DFT results

Ta5V3N6 [C2/m] / GGA-PBEsol / heat of formation: -1.1 eV per atom